Relaxed structures from a DFT study of Co on Mo's site beside an adatom of H in free-standing monolayer 2H-MoS2

They can include metastable forms and reference structures, such as a clean host or a free molecule. Learned potentials proposed many of the starting structures, and made any amorphous part.

A slab (CoHMo35S72, charge -2, net moment 2 μB), relaxed in r2SCAN+rVV10:
109
Lattice="19.0338 0 0 -9.5169 16.4837 0 0 0 19" pbc="T T F"
S 3.198 1.843 7.329
S 1.582 4.6 7.346
S -7.829 15.527 7.299
S -4.685 15.54 7.326
S -0.015 1.836 7.357
S 6.366 1.831 7.359
S 9.527 1.829 7.389
S 12.683 1.817 7.423
S 15.828 1.788 7.448
S -1.601 4.588 7.366
S 4.763 4.595 7.364
S 7.936 4.589 7.382
S 11.104 4.581 7.399
S 14.27 4.572 7.409
S -3.176 7.327 7.388
S -0.003 7.33 7.38
S 3.171 7.336 7.38
S 6.346 7.344 7.392
S 9.513 7.343 7.399
S 12.684 7.333 7.397
S -4.754 10.066 7.386
S -1.579 10.066 7.382
S 1.59 10.075 7.392
S 4.755 10.085 7.409
S 7.923 10.101 7.423
S 11.089 10.094 7.404
S -6.319 12.798 7.363
S -3.145 12.8 7.368
S 0.014 12.809 7.389
S 3.178 12.823 7.428
S 9.463 12.87 7.448
S -1.556 15.554 7.37
S 1.592 15.555 7.404
S 6.337 12.85 7.461
S 4.765 15.562 7.46
S 8.073 15.684 7.784
Co 0.514 0.174 8.748
Mo 4.768 2.75 8.9
Mo 7.932 2.748 8.93
Mo 1.6 2.769 8.877
Mo 17.388 2.785 8.932
Mo -3.165 5.506 8.948
Mo -0.003 5.493 8.924
Mo 3.164 5.497 8.921
Mo 6.342 5.501 8.932
Mo 9.514 5.503 8.946
Mo -4.755 8.245 8.947
Mo -1.587 8.241 8.94
Mo 1.583 8.24 8.939
Mo 4.75 8.241 8.949
Mo -6.329 10.991 8.943
Mo -3.162 10.981 8.936
Mo -0.001 10.98 8.946
Mo -7.879 13.72 8.917
Mo -4.726 13.725 8.913
Mo -1.575 13.725 8.934
Mo -6.25 16.467 8.863
Mo -3.145 16.47 8.912
Mo -0.001 16.476 8.945
Mo 11.094 2.749 8.958
Mo 14.255 2.751 8.981
Mo 12.685 5.504 8.954
Mo 7.927 8.252 8.958
Mo 11.102 8.255 8.953
Mo 3.159 10.981 8.967
Mo 6.322 10.986 8.988
Mo 9.516 11.007 8.976
Mo 1.573 13.727 8.965
Mo 4.731 13.73 9.016
Mo 3.141 16.465 8.987
Mo 15.76 0.014 9.08
Mo 7.871 13.706 9.073
S -0.019 1.685 10.319
S 3.178 1.821 10.429
S -7.933 15.615 10.353
S 6.338 1.826 10.466
S 9.5 1.831 10.498
S 12.66 1.837 10.528
S 15.848 1.887 10.55
S -1.573 4.584 10.502
S 1.58 4.551 10.47
S 4.75 4.569 10.47
S 7.921 4.578 10.489
S 11.095 4.588 10.505
S 14.272 4.602 10.511
S -3.168 7.331 10.502
S -0.001 7.315 10.488
S 3.161 7.31 10.493
S 6.337 7.32 10.5
S 9.516 7.332 10.505
S 12.689 7.337 10.505
S 4.735 10.049 10.524
S -4.748 10.076 10.499
S -1.586 10.066 10.499
S 1.571 10.056 10.508
S 7.932 10.074 10.526
S 11.117 10.085 10.51
S -6.31 12.832 10.486
S -3.162 12.815 10.485
S -0.015 12.806 10.507
S 3.132 12.798 10.54
S 9.561 12.847 10.531
S -4.731 15.562 10.465
S -1.589 15.559 10.489
S 1.547 15.556 10.525
S 6.287 12.768 10.588
S 4.662 15.556 10.594
S 7.83 15.545 10.737
H 7.012 15.056 11.701

A slab (CoHMo35S72, charge -2, net moment 2 μB), relaxed in r2SCAN+rVV10:
109
Lattice="19.0338 0 0 -9.5169 16.4837 0 0 0 19" pbc="T T F"
S -6.285 12.767 7.721
S 6.325 12.81 7.742
S 9.519 12.786 7.727
S -7.849 15.495 7.707
S 6.313 1.831 7.806
S 9.509 1.83 7.796
S 12.699 1.837 7.813
S 4.726 4.564 7.826
S 7.913 4.567 7.797
S 11.103 4.57 7.797
S 14.29 4.583 7.827
S -3.156 7.323 7.801
S 0.001 7.317 7.831
S 3.158 7.319 7.807
S 6.328 7.308 7.787
S 9.511 7.308 7.776
S 12.698 7.31 7.784
S 11.114 10.048 7.752
S -4.73 10.05 7.763
S -1.569 10.065 7.783
S 1.587 10.068 7.787
S 4.748 10.065 7.773
S 7.919 10.054 7.757
S -3.141 12.807 7.763
S 0.011 12.818 7.777
S 3.169 12.821 7.775
S -4.728 15.555 7.762
S -1.578 15.567 7.783
S 1.586 15.571 7.786
S 4.749 15.578 7.771
S 7.923 15.576 7.767
S 3.085 1.854 7.864
S 15.898 1.883 7.868
S -1.572 4.571 7.875
S 1.55 4.567 7.875
S -0.029 1.639 8.239
Co 9.619 15.923 9.161
Mo 15.8 0.028 9.344
Mo 9.508 5.487 9.343
Mo -4.752 8.244 9.339
Mo 4.755 8.247 9.343
Mo 7.923 8.233 9.326
Mo 11.103 8.233 9.323
Mo -6.319 10.966 9.305
Mo -3.157 10.983 9.327
Mo 0.007 10.994 9.34
Mo 3.173 10.991 9.333
Mo 6.338 10.988 9.315
Mo 9.52 10.97 9.295
Mo -7.869 13.653 9.262
Mo -4.733 13.71 9.309
Mo -1.574 13.729 9.331
Mo 1.587 13.735 9.335
Mo 4.76 13.737 9.322
Mo 7.918 13.703 9.276
Mo -6.303 16.438 9.322
Mo -3.166 16.466 9.342
Mo -0.001 16.476 9.344
Mo 3.168 16.469 9.35
Mo 4.737 2.733 9.383
Mo 7.917 2.737 9.352
Mo 11.094 2.742 9.354
Mo 14.266 2.758 9.39
Mo -3.171 5.534 9.391
Mo -0.009 5.527 9.428
Mo 3.164 5.517 9.391
Mo 6.332 5.487 9.356
Mo 12.684 5.497 9.356
Mo -1.585 8.26 9.363
Mo 1.588 8.259 9.365
Mo 1.576 2.825 9.502
Mo 17.388 2.838 9.513
S 8.029 15.629 10.738
S 9.529 12.806 10.828
S -7.956 15.525 10.762
S 3.164 1.772 10.943
S 6.34 1.809 10.912
S 9.507 1.822 10.904
S 12.666 1.818 10.915
S 4.759 4.575 10.928
S 7.925 4.573 10.903
S 11.091 4.578 10.903
S 14.256 4.601 10.93
S 6.346 7.332 10.895
S 9.513 7.329 10.883
S 12.682 7.338 10.893
S -3.184 7.372 10.923
S 0 7.383 10.942
S 3.184 7.363 10.922
S -4.752 10.077 10.882
S -1.582 10.096 10.902
S 1.594 10.097 10.904
S 4.767 10.088 10.887
S 7.935 10.077 10.863
S 11.106 10.073 10.859
S -6.324 12.79 10.861
S -3.162 12.811 10.88
S 0.007 12.823 10.893
S 3.182 12.823 10.884
S 6.364 12.828 10.866
S -4.746 15.525 10.887
S 4.756 15.547 10.906
S -1.583 15.553 10.896
S 1.583 15.557 10.901
H -0.03 0.826 11.034
S 15.808 1.811 10.965
S -1.632 4.694 11.014
S 1.61 4.679 11.006
S -0.035 2.16 11.293

A slab (CoHMo35S72, charge -2, net moment 4 μB), relaxed in r2SCAN+rVV10:
109
Lattice="19.0338 0 0 -9.5169 16.4837 0 0 0 19" pbc="T T F"
S -0.016 1.931 7.337
S -7.852 15.502 7.336
S 3.172 1.83 7.372
S 6.354 1.825 7.396
S 9.526 1.827 7.422
S 12.697 1.823 7.448
S -1.6 4.601 7.415
S 1.584 4.623 7.38
S 4.758 4.588 7.396
S 7.935 4.58 7.416
S 11.108 4.576 7.433
S 14.277 4.571 7.442
S -3.174 7.332 7.428
S -0.004 7.345 7.413
S 3.172 7.345 7.409
S 6.346 7.334 7.422
S 9.518 7.33 7.433
S 12.69 7.326 7.437
S -4.753 10.067 7.428
S -1.582 10.075 7.422
S 1.589 10.082 7.423
S 4.758 10.083 7.432
S 7.928 10.082 7.448
S 11.098 10.077 7.442
S -6.332 12.796 7.415
S -3.157 12.806 7.413
S 0.01 12.817 7.423
S 3.18 12.824 7.446
S -4.72 15.542 7.379
S -1.569 15.557 7.409
S 1.595 15.561 7.433
S 15.856 1.797 7.47
S 6.349 12.834 7.47
S 9.485 12.831 7.47
S 4.773 15.564 7.47
S 7.999 15.606 7.636
Co 0.214 0.122 8.758
Mo 4.755 2.744 8.935
Mo 1.592 2.789 8.911
Mo -6.305 16.466 8.911
Mo 7.928 2.742 8.964
Mo 11.1 2.743 8.989
Mo 14.274 2.747 9.008
Mo -1.602 2.781 8.968
Mo -3.169 5.51 8.987
Mo 0.001 5.514 8.96
Mo 3.167 5.509 8.952
Mo 6.34 5.493 8.964
Mo 9.515 5.492 8.981
Mo 12.69 5.495 8.991
Mo -4.754 8.244 8.988
Mo -1.584 8.25 8.979
Mo 4.753 8.243 8.977
Mo 7.927 8.24 8.988
Mo 11.104 8.241 8.991
Mo 1.585 8.25 8.972
Mo -6.329 10.983 8.987
Mo -3.164 10.985 8.979
Mo 0.001 10.989 8.98
Mo 3.166 10.986 8.991
Mo 6.329 10.981 9.006
Mo 9.517 10.986 9.008
Mo -7.909 13.704 8.968
Mo -4.74 13.726 8.96
Mo -1.579 13.73 8.972
Mo 1.581 13.731 8.991
Mo 4.745 13.728 9.023
Mo -3.161 16.47 8.952
Mo -0.001 16.477 8.977
Mo 3.159 16.473 9.006
Mo 7.903 13.689 9.072
Mo 6.29 16.481 9.073
S 0.01 1.794 10.429
S -7.959 15.595 10.427
S 3.153 1.819 10.462
S 6.328 1.825 10.503
S 9.502 1.828 10.53
S -1.572 4.594 10.531
S 1.588 4.577 10.503
S 4.746 4.566 10.503
S 7.919 4.571 10.522
S 11.097 4.577 10.54
S 14.279 4.589 10.549
S -3.164 7.335 10.543
S 0.004 7.33 10.528
S 3.166 7.32 10.524
S 6.335 7.314 10.53
S 9.514 7.32 10.54
S 12.692 7.327 10.544
S -4.746 10.075 10.543
S -1.582 10.075 10.537
S 1.579 10.068 10.538
S 4.742 10.055 10.548
S 11.115 10.07 10.549
S -6.324 12.824 10.53
S -3.166 12.821 10.528
S -0.007 12.816 10.538
S -4.759 15.569 10.503
S -1.594 15.564 10.524
S 1.563 15.561 10.548
S 12.677 1.832 10.555
S 15.877 1.864 10.566
S 7.926 10.061 10.555
S 3.15 12.806 10.558
S 6.308 12.774 10.592
S 9.554 12.816 10.566
S 4.7 15.558 10.592
S 7.86 15.526 10.746
H 6.99 15.024 11.664

A slab (CoHMo35S72, charge -2), relaxed in HSE06:
109
Lattice="18.902 0 0 -9.451 16.3696 0 0 0 19" pbc="T T F"
S 11.039 9.995 7.75
S -6.251 12.703 7.725
S 6.251 12.703 7.724
S 9.451 12.724 7.725
S -7.806 15.439 7.73
S 7.804 15.437 7.728
S 6.293 1.826 7.804
S 9.451 1.821 7.788
S 12.609 1.826 7.804
S 7.87 4.547 7.79
S 11.033 4.547 7.79
S 4.709 4.555 7.822
S 14.194 4.555 7.822
S 0 7.237 7.835
S -3.132 7.26 7.803
S 3.132 7.26 7.803
S 6.29 7.268 7.781
S 9.451 7.27 7.77
S 12.612 7.268 7.78
S -4.703 9.987 7.765
S -1.565 9.986 7.783
S 1.565 9.986 7.783
S 4.703 9.987 7.765
S 7.864 9.995 7.75
S -3.131 12.724 7.766
S 0 12.722 7.773
S 3.131 12.724 7.766
S -4.695 15.469 7.762
S -1.567 15.459 7.777
S 1.567 15.459 7.777
S 4.696 15.469 7.762
S 3.12 1.87 7.855
S 15.783 1.87 7.855
S -1.552 4.496 7.886
S 1.552 4.496 7.886
S 0 1.502 8.275
Co 9.449 15.781 9.115
Mo 3.236 0.041 9.326
Mo 15.667 0.04 9.326
Mo 7.881 2.729 9.338
Mo 11.022 2.729 9.338
Mo 6.304 5.465 9.343
Mo 9.451 5.46 9.328
Mo 12.599 5.465 9.342
Mo -4.719 8.187 9.329
Mo 4.719 8.187 9.33
Mo 7.874 8.189 9.311
Mo 11.029 8.189 9.31
Mo -6.282 10.907 9.297
Mo -3.14 10.908 9.318
Mo 0 10.91 9.329
Mo 3.141 10.908 9.318
Mo 6.282 10.907 9.297
Mo 9.451 10.912 9.279
Mo -7.819 13.605 9.252
Mo -4.711 13.632 9.303
Mo -1.567 13.636 9.32
Mo 1.567 13.636 9.32
Mo 4.712 13.632 9.303
Mo 7.818 13.604 9.252
Mo -3.134 16.354 9.332
Mo 0 16.364 9.33
Mo 3.134 16.354 9.332
Mo 4.738 2.742 9.374
Mo 14.165 2.741 9.373
Mo -3.145 5.477 9.382
Mo 0 5.452 9.423
Mo 3.145 5.477 9.382
Mo -1.574 8.189 9.354
Mo 1.574 8.189 9.354
Mo 1.631 2.758 9.51
Mo 17.271 2.758 9.51
S -7.923 15.488 10.717
S 7.922 15.486 10.717
S 7.879 10.021 10.839
S 11.023 10.02 10.838
S -6.294 12.728 10.844
S 6.294 12.729 10.843
S 9.451 12.747 10.795
S 3.22 1.793 10.947
S 6.327 1.806 10.89
S 9.451 1.813 10.881
S 12.576 1.806 10.89
S 15.682 1.792 10.947
S 4.746 4.569 10.911
S 7.884 4.553 10.881
S 11.019 4.552 10.881
S 14.156 4.569 10.91
S -3.16 7.307 10.904
S 0 7.307 10.921
S 3.16 7.307 10.904
S 6.309 7.294 10.874
S 9.451 7.29 10.861
S 12.594 7.294 10.873
S -4.725 10.013 10.863
S -1.576 10.018 10.883
S 1.576 10.018 10.883
S 4.725 10.013 10.863
S -3.148 12.728 10.86
S 0 12.73 10.872
S 3.148 12.729 10.859
S -4.705 15.435 10.877
S -1.566 15.446 10.878
S 1.567 15.446 10.878
S 4.706 15.435 10.877
S -1.614 4.619 10.992
S 1.614 4.618 10.992
H 0 0.763 11.079
S 0 2.102 11.276

A slab (CoHMo35S72, charge -2, net moment 2 μB), relaxed in HSE06:
109
Lattice="18.902 0 0 -9.451 16.3696 0 0 0 19" pbc="T T F"
S -7.769 15.414 7.321
S -0.011 1.846 7.372
S 3.176 1.834 7.361
S 6.323 1.819 7.387
S 9.461 1.818 7.415
S 12.594 1.808 7.446
S 14.171 4.547 7.433
S -1.591 4.567 7.391
S 1.574 4.578 7.371
S 4.731 4.567 7.391
S 7.882 4.558 7.409
S 11.027 4.551 7.425
S -3.153 7.282 7.414
S -0.002 7.285 7.407
S 3.15 7.29 7.406
S 6.303 7.293 7.418
S 9.449 7.29 7.425
S 12.599 7.283 7.423
S -4.719 10 7.414
S -1.568 10.001 7.411
S 1.579 10.008 7.419
S 4.723 10.016 7.433
S 7.868 10.024 7.447
S 11.018 10.018 7.431
S -6.28 12.71 7.395
S -3.125 12.714 7.399
S 0.014 12.724 7.416
S -4.65 15.432 7.353
S -1.545 15.448 7.399
S 1.58 15.45 7.429
S 15.713 1.784 7.466
S 3.157 12.735 7.45
S 6.3 12.756 7.48
S 9.404 12.759 7.467
S 4.724 15.457 7.477
S 7.957 15.55 7.729
Co 0.462 0.135 8.76
Mo 4.738 2.735 8.92
Mo 7.879 2.731 8.949
Mo 1.599 2.766 8.897
Mo 17.265 2.77 8.94
Mo -0.001 5.46 8.942
Mo 3.144 5.466 8.94
Mo -7.844 13.609 8.939
Mo -4.695 13.634 8.935
Mo -6.196 16.36 8.882
Mo -3.122 16.357 8.933
Mo 11.017 2.732 8.975
Mo 14.156 2.738 8.994
Mo -3.144 5.474 8.964
Mo 6.3 5.465 8.951
Mo 9.449 5.465 8.965
Mo 12.597 5.468 8.971
Mo -4.721 8.19 8.966
Mo -1.575 8.188 8.959
Mo 1.573 8.187 8.958
Mo 4.719 8.186 8.967
Mo 7.872 8.192 8.976
Mo 11.027 8.194 8.972
Mo -6.282 10.914 8.964
Mo -3.14 10.907 8.957
Mo 0 10.908 8.965
Mo 3.14 10.907 8.983
Mo 6.279 10.909 9.001
Mo 9.452 10.922 8.993
Mo -1.564 13.633 8.954
Mo 1.564 13.634 8.982
Mo 4.703 13.636 9.025
Mo -0.001 16.364 8.963
Mo 3.118 16.354 9.002
Mo 15.645 0.022 9.082
Mo 7.839 13.596 9.077
S -0.016 1.683 10.329
S 3.158 1.812 10.438
S -7.875 15.514 10.369
S 6.296 1.816 10.478
S 9.436 1.82 10.508
S 12.574 1.826 10.535
S 15.739 1.877 10.548
S 1.571 4.53 10.483
S 4.719 4.541 10.481
S 7.868 4.547 10.499
S -1.563 4.555 10.507
S 11.019 4.557 10.515
S 14.175 4.574 10.52
S -3.144 7.284 10.513
S 0.001 7.268 10.499
S 3.141 7.265 10.504
S 6.294 7.27 10.51
S 9.451 7.28 10.516
S 12.603 7.286 10.516
S -4.713 10.008 10.512
S -1.574 10 10.51
S 1.563 9.991 10.518
S 4.704 9.984 10.532
S 7.875 10 10.534
S 11.043 10.01 10.52
S -6.273 12.744 10.498
S -3.141 12.729 10.497
S -0.012 12.721 10.517
S 3.117 12.713 10.545
S 9.496 12.738 10.542
S -4.697 15.456 10.48
S -1.576 15.454 10.5
S 1.539 15.45 10.533
S 6.254 12.685 10.586
S 4.635 15.45 10.594
S 7.783 15.439 10.709
H 6.977 14.953 11.679

A slab (CoHMo35S72, charge -2, net moment 2 μB), relaxed in HSE06:
109
Lattice="18.902 0 0 -9.451 16.3696 0 0 0 19" pbc="T T F"
S -6.241 12.679 7.748
S -7.788 15.39 7.727
S 6.279 1.817 7.832
S 9.443 1.816 7.82
S 12.605 1.822 7.834
S 4.699 4.538 7.849
S 7.861 4.537 7.821
S 11.026 4.539 7.821
S 14.188 4.552 7.849
S -3.136 7.274 7.826
S 3.136 7.268 7.83
S 6.285 7.259 7.811
S 9.445 7.259 7.801
S 12.609 7.261 7.808
S -4.699 9.981 7.79
S -1.56 9.995 7.809
S 1.573 9.996 7.812
S 4.712 9.993 7.798
S 7.861 9.983 7.783
S 11.038 9.979 7.779
S -3.124 12.72 7.792
S 0.006 12.727 7.804
S 3.143 12.729 7.801
S 6.275 12.715 7.766
S 9.451 12.697 7.757
S -4.702 15.456 7.796
S -1.57 15.457 7.809
S 1.57 15.459 7.811
S 4.706 15.466 7.793
S 7.852 15.455 7.781
S 3.088 1.85 7.882
S 15.779 1.873 7.885
S -1.566 4.544 7.892
S 1.548 4.529 7.895
S 0.001 7.262 7.854
S -0.037 1.695 8.179
Co 9.561 15.888 9.17
Mo 7.869 8.176 9.343
Mo 11.026 8.176 9.34
Mo -6.275 10.891 9.324
Mo -3.137 10.907 9.346
Mo 6.289 10.909 9.333
Mo 9.452 10.891 9.313
Mo -7.816 13.548 9.282
Mo -4.706 13.617 9.331
Mo 4.723 13.638 9.338
Mo 7.857 13.593 9.296
Mo -6.259 16.357 9.346
Mo 15.685 0.028 9.351
Mo 4.716 2.72 9.399
Mo 7.867 2.72 9.369
Mo 11.016 2.723 9.369
Mo 14.161 2.737 9.401
Mo 9.444 5.45 9.359
Mo -3.151 5.494 9.404
Mo -0.007 5.481 9.438
Mo 3.143 5.48 9.404
Mo 6.293 5.452 9.372
Mo 12.595 5.459 9.371
Mo -4.721 8.187 9.356
Mo -1.575 8.2 9.379
Mo 1.576 8.199 9.38
Mo 4.721 8.188 9.36
Mo 0.005 10.916 9.358
Mo 3.148 10.913 9.351
Mo -1.565 13.634 9.351
Mo 1.573 13.638 9.353
Mo -3.142 16.352 9.362
Mo -0.003 16.361 9.362
Mo 3.139 16.353 9.364
Mo 1.594 2.789 9.508
Mo 17.26 2.817 9.515
S 7.965 15.516 10.747
S 9.461 12.715 10.836
S -7.909 15.415 10.777
S 6.305 1.798 10.921
S 9.443 1.809 10.913
S 12.576 1.804 10.921
S 7.873 4.543 10.912
S 11.015 4.546 10.911
S 4.73 4.55 10.934
S 14.156 4.567 10.935
S -3.162 7.318 10.931
S 0 7.323 10.947
S 3.16 7.309 10.93
S 6.302 7.282 10.904
S 9.447 7.279 10.892
S 12.593 7.286 10.902
S -4.72 10.006 10.893
S -1.572 10.023 10.911
S 1.581 10.023 10.913
S 4.73 10.014 10.896
S 7.877 10.005 10.873
S 11.028 10.002 10.869
S -6.281 12.701 10.875
S -3.143 12.723 10.891
S 0.004 12.732 10.904
S 3.157 12.733 10.893
S 6.312 12.734 10.878
S -4.719 15.425 10.898
S -1.572 15.445 10.908
S 1.57 15.448 10.91
S 4.72 15.44 10.909
S 3.168 1.774 10.956
S 15.695 1.799 10.963
S 1.603 4.633 11.004
S -1.62 4.656 11.013
H -0.039 0.802 11.1
S -0.027 2.146 11.273

A slab (CoHMo35S72, charge -2, net moment 4 μB), relaxed in HSE06:
109
Lattice="18.902 0 0 -9.451 16.3696 0 0 0 19" pbc="T T F"
S -0.022 1.934 7.349
S -7.785 15.382 7.348
S 3.145 1.815 7.389
S 6.309 1.812 7.409
S 9.459 1.815 7.434
S 7.879 4.549 7.428
S 11.03 4.546 7.447
S -1.594 4.574 7.432
S 1.572 4.598 7.393
S 4.724 4.557 7.409
S -3.153 7.284 7.445
S -0.005 7.297 7.428
S 3.15 7.296 7.422
S 6.302 7.283 7.434
S 9.452 7.279 7.447
S -4.719 9.997 7.444
S -1.57 10.006 7.437
S 1.578 10.014 7.436
S 4.726 10.014 7.445
S -6.286 12.701 7.432
S -3.134 12.716 7.428
S 0.011 12.729 7.436
S -4.683 15.431 7.393
S -1.557 15.449 7.422
S 1.585 15.455 7.445
S 12.605 1.813 7.46
S 15.738 1.795 7.483
S 14.176 4.544 7.458
S 12.603 7.276 7.452
S 7.873 10.009 7.46
S 11.024 10.004 7.458
S 3.161 12.738 7.456
S 6.31 12.745 7.481
S 9.424 12.732 7.483
S 4.742 15.461 7.481
S 7.935 15.494 7.62
Co 0.209 0.118 8.779
Mo 4.722 2.726 8.94
Mo 1.578 2.78 8.918
Mo -6.254 16.346 8.918
Mo 7.872 2.724 8.968
Mo 11.021 2.726 8.993
Mo 14.168 2.732 9.014
Mo 17.296 2.768 8.977
Mo -3.149 5.476 8.996
Mo 0.001 5.479 8.968
Mo 3.146 5.474 8.957
Mo 6.295 5.455 8.968
Mo 9.448 5.454 8.986
Mo 12.6 5.458 8.998
Mo -4.72 8.187 8.997
Mo -1.573 8.195 8.987
Mo 1.575 8.195 8.978
Mo 4.721 8.187 8.981
Mo 7.872 8.181 8.993
Mo 11.027 8.182 8.998
Mo -6.283 10.903 8.996
Mo -3.14 10.909 8.987
Mo 0.003 10.914 8.986
Mo 3.146 10.912 8.994
Mo 6.287 10.905 9.009
Mo 9.451 10.904 9.014
Mo -4.705 13.63 8.968
Mo -1.566 13.635 8.977
Mo 1.573 13.638 8.994
Mo 4.717 13.636 9.024
Mo 11.045 13.595 8.976
Mo -3.137 16.357 8.957
Mo 0 16.364 8.981
Mo 3.137 16.361 9.009
Mo 15.698 0.01 9.073
Mo 7.858 13.589 9.073
S 0.014 1.797 10.435
S -7.885 15.481 10.436
S 3.129 1.806 10.456
S 6.283 1.813 10.499
S 9.435 1.815 10.527
S 4.712 4.534 10.499
S 7.862 4.539 10.519
S 11.018 4.546 10.538
S -1.564 4.567 10.531
S 1.578 4.552 10.502
S 14.177 4.561 10.548
S -3.142 7.287 10.544
S 0.006 7.282 10.527
S 3.145 7.272 10.521
S 6.29 7.263 10.527
S 9.446 7.268 10.538
S 12.603 7.276 10.544
S -4.712 10.005 10.544
S -1.568 10.007 10.536
S 1.571 10.001 10.535
S 4.71 9.988 10.543
S 11.039 9.996 10.548
S -6.278 12.731 10.531
S -3.141 12.733 10.527
S -0.004 12.729 10.535
S -4.72 15.46 10.502
S -1.58 15.457 10.521
S 1.554 15.454 10.543
S 12.585 1.82 10.552
S 15.76 1.859 10.563
S 7.869 9.988 10.552
S 3.132 12.721 10.552
S 6.268 12.688 10.584
S 9.49 12.718 10.562
S 4.671 15.453 10.584
S 7.807 15.42 10.727
H 6.95 14.926 11.652

A slab (CoHMo35S72, charge +2), relaxed in HSE06:
109
Lattice="18.902 0 0 -9.451 16.3696 0 0 0 19" pbc="T T F"
S 0.027 1.829 7.289
S 3.189 1.84 7.28
S 6.327 1.829 7.312
S 9.469 1.823 7.338
S -1.576 4.526 7.333
S 11.035 4.545 7.344
S 14.177 4.525 7.349
S 1.59 4.572 7.297
S 4.748 4.564 7.312
S 7.893 4.556 7.329
S -3.155 7.265 7.332
S 0.001 7.278 7.319
S 3.162 7.286 7.325
S 6.314 7.288 7.338
S 9.454 7.283 7.344
S 12.598 7.273 7.339
S -4.736 10.004 7.332
S -1.575 10.003 7.328
S 1.584 10.009 7.339
S 11.008 10.014 7.349
S -6.319 12.74 7.333
S -3.147 12.731 7.319
S 0.01 12.735 7.339
S -7.852 15.478 7.288
S -4.696 15.459 7.297
S -1.559 15.464 7.325
S 15.755 1.744 7.412
S 12.618 1.814 7.374
S 4.736 10.015 7.36
S 7.88 10.019 7.374
S 3.165 12.74 7.379
S 6.311 12.754 7.435
S 9.388 12.771 7.412
S 1.591 15.463 7.36
S 4.751 15.457 7.435
S 7.976 15.518 7.678
Co 0.268 0.154 8.684
Mo 3.172 0.013 8.825
Mo 1.598 2.739 8.826
Mo 6.308 0.01 8.862
Mo 9.451 0.006 8.889
Mo 12.59 0.003 8.937
Mo -1.543 2.713 8.891
Mo 4.743 2.738 8.852
Mo 7.886 2.734 8.876
Mo 11.03 2.732 8.902
Mo 14.187 2.729 8.928
Mo 15.752 5.442 8.884
Mo 0.01 5.453 8.862
Mo 3.163 5.457 8.862
Mo 6.312 5.461 8.876
Mo 9.459 5.461 8.889
Mo 12.607 5.456 8.894
Mo -1.575 8.179 8.873
Mo 1.576 8.18 8.875
Mo 4.731 8.181 8.89
Mo 7.882 8.185 8.902
Mo 11.029 8.189 8.894
Mo 14.175 8.184 8.882
Mo -3.154 10.915 8.873
Mo -0.002 10.911 8.882
Mo 3.147 10.906 8.908
Mo 6.298 10.9 8.937
Mo 9.457 10.921 8.928
Mo 12.59 10.919 8.884
Mo -1.578 13.644 8.875
Mo 1.569 13.641 8.908
Mo -7.873 13.676 8.891
Mo -4.722 13.651 8.862
Mo 4.712 13.633 8.969
Mo 7.836 13.603 9.057
Mo 6.248 16.353 9.057
S 0.026 1.725 10.309
S -7.943 15.529 10.309
S 3.161 1.824 10.388
S 6.304 1.825 10.414
S 9.444 1.825 10.439
S -1.551 4.546 10.42
S 1.587 4.535 10.402
S 4.733 4.545 10.414
S 7.88 4.549 10.43
S 11.027 4.556 10.444
S -3.145 7.272 10.426
S 0.002 7.267 10.419
S 3.149 7.262 10.424
S 6.303 7.265 10.439
S 9.46 7.271 10.444
S 12.608 7.279 10.439
S -4.725 10.009 10.426
S -1.582 9.999 10.423
S 1.561 9.988 10.437
S -3.156 12.737 10.419
S -0.021 12.726 10.437
S -6.289 12.752 10.42
S -4.729 15.476 10.402
S -1.587 15.464 10.424
S 12.589 1.839 10.472
S 15.763 1.849 10.506
S 14.182 4.564 10.454
S 4.708 9.973 10.46
S 7.888 9.982 10.472
S 11.044 9.999 10.454
S 3.11 12.708 10.478
S 6.241 12.657 10.533
S 9.483 12.725 10.507
S 4.631 15.445 10.533
S 1.54 15.46 10.46
S 7.724 15.372 10.777
H 6.888 14.889 11.72
